Computed values

compound  space group  system  method  remark  result  measured
Hf4SSe6Te  P3m1  +3% [1-100] uniaxial strain  PBE+D3(BJ)  -  calculated bandgap energy 0.00 eV  -
T2-Mo5B2Si  -  P = 15 GPa  PBEsol  -  (V − V0)/V0 -4.607 %  -
eta-AuSn4  Ccce  ε_biax = +0.5% in the (001) plane  LDA+SOC  -  calculated bandgap energy 0.00 eV  -
PtPdGa2  P4/mmm  -  PET-OMat-S (machine-learned potential)  -  lowest optical-branch frequency at the BZ center (negative for an imaginary mode) 39.90 cm^-1  -
Hf-Pt-Zn compound Hf4PtZn  C2/m  -  TPSS  -  density of electronic states g(E) within roughly 0.2 eV on either side of the Fermi level 0.630 states/eV per atom  -
Sn2GeSi7  Imm2  -  PET-MAD-S 1.6 (machine-learned potential)  -  Debye temperature from elastic constants 397.1 K  -
Ru-Cu compound RuCu  C2/m  -  revTPSS  -  density of electronic states g(E) within roughly 0.2 eV on either side of the Fermi level 0.840 states/eV per atom; average electron speed at the Fermi level 3.264 10⁵ m/s  -
GaBP2  R3m  ε_biax = +0.8% in the (0001) plane  PET-OMat-S (machine-learned potential)  without LO-TO splitting  maximum zone-center phonon frequency (no LO-TO splitting) 711 cm^-1  -
MoPI  P-6m2  -  rev-vdW-DF2  -  ρ 5.776 g/cm^3; nearest-neighbor distance averaged over all atoms 2.583 Å; unit-cell edge length a 3.689 Å; c-axis length 12.39 Å; mean distance d_avg of the 3 nearest atoms from the P site 2.390 Å  -
L12 Ni3Fe  -  -  WC  -  net magnetization 1.19 μB per atom  saturation moment per atom = 1.2 μB (Cu3Au type, ordered, approximate)
PbGe5 (lead germanide)  C2/m  ε = +3% along [100], all other strain components zero  WC  doubtful  E_strained − E_unstrained 7.074 meV per atom  -
SrGeP2  P3m1  -  PBEsol  -  average electron speed at the Fermi level 1.903 10⁵ m/s  -